DFT results

| formula | symmetry | case | theory | calculated energy band gap [eV] |
|---|---|---|---|---|
| FrKF₂ | R-3m, No. 166 | - | TASK | 8.22 |
| RbInO2 | R3m | - | r2SCAN meta-GGA | 2.80 |
| SrRuCoAs2 | I-4m2 | - | r2SCAN+SOC | 0.00 |
| SnGe₄C | I-4m2, No. 119 | pressurized to 3 GPa | HSE06 hybrid DFT | 0.00 |